Calculated properties

According to DFT (PBEsol), ordered In1.5Ga1.5N2As (Cm) has a shortest distance from Ga to its first shell of neighbours of 1.932 Å and a longest distance from Ga to its first shell of neighbours of 2.341 Å.